Computed values

adsorbate-free Ru (0001) facet, C atom (bonded to 3 H and N; C-N 1.45 Å; one of 4 alike) of intact adsorbed Sn(NMe2)4, surface concentration Γ = 0.99 nm⁻² by PBEsol ΔSCF on r2SCAN+rVV10 geometries (remark: not checked against measurements; partly dissociated, with a bond stretched by over 18%; at best metastable, as a reacted form is lower) -> work-function-corrected C 1s binding energy shift (adsorbate-free surface Φ added) from C bonded to 3 H and N in tetrakis(dimethylamido)tin(IV) vapour -1.02 eV